DFT results

| crystal | functional | remark | result |
|---|---|---|---|
| monoclinic TaSe3 (001)/trigonal CaZn2As2 (0001) interface, fit 2 | r2SCAN+rVV10 | this method failed a lab check: work of separation | work of separation (WoS) 0.511 J m-2 |
| fcc Ag (110)/cubic ZnAl2O4 (110) interface | r2SCAN+rVV10 | this method failed a lab check: work of separation | work of separation (WoS) 0.935 J m-2 |
| orthorhombic HfSi (110)/cubic ScNiBi (110) interface | r2SCAN+rVV10 | this method failed a lab check: work of separation | work of separation (WoS) 2.10 J m-2 |
| cubic AlAs (111)A/trigonal CaZn2As2 (0001) interface | r2SCAN+rVV10 | - | work of separation (WoS) 1.28 J m-2; minimum atom–atom distance between film and substrate 2.47 Å; interface dipole potential 0.381 eV |
| Pm-3m Cu3Au(100) on Fm-3m TiC(100) | r2SCAN+rVV10 | - | work of separation (WoS) 2.85 J m-2; minimum atom–atom distance between film and substrate 1.94 Å; ΔΦ (Cu3Au relative to TiC) -0.167 eV |
| marcasite-type NiSb2 (010)/anti-ThCr2Si2-type La2BiO2 (101) interface | r2SCAN+rVV10 | - | work of separation (WoS) 0.949 J m-2; minimum atom–atom distance between film and substrate 2.11 Å; ΔΦ (NiSb2 relative to La2BiO2) 2.77 eV |
| rock-salt LiH (100)/cubic GaP (110) interface | r2SCAN+rVV10 | - | work of separation (WoS) 0.597 J m-2; minimum atom–atom distance between film and substrate 1.70 Å; interface dipole potential -1.67 eV |
| rhombohedral La2GeI2 (0001)/cubic GaSb (111)A interface | r2SCAN+rVV10 | - | work of separation (WoS) 0.134 J m-2; minimum atom–atom distance between film and substrate 3.79 Å; interface dipole potential 0.135 eV |
| R-3 ZnSnF6(01-12) on I4/mcm Ba3SiO5(110) | r2SCAN+rVV10 | - | work of separation (WoS) 1.59 J m-2; minimum atom–atom distance between film and substrate 1.88 Å; interface dipole potential 3.33 eV |
| TiAl(101) on Al-ended Ti3AlC2(0001) (312 MAX structure) | r2SCAN+rVV10 | - | interfacial cleavage energy 3.11 J m-2; W_adh (upper limit 2 × metal surface energy) 3.11 J m-2; equilibrium contact angle 58.6 °; interfacial separation 2.35 Å |
| monoclinic ZrO2 (11-1)/hexagonal CdSe (10-10) interface | r2SCAN+rVV10 | - | work of separation (WoS) 0.648 J m-2; minimum atom–atom distance between film and substrate 2.37 Å; interface dipole potential -0.713 eV |
| tetragonal Sn (110)/cubic HfRu (100) interface, fit 3 | r2SCAN+rVV10 | - | work of separation (WoS) 3.92 J m-2; minimum atom–atom distance between film and substrate 2.76 Å; ΔΦ (Sn relative to HfRu) 0.471 eV |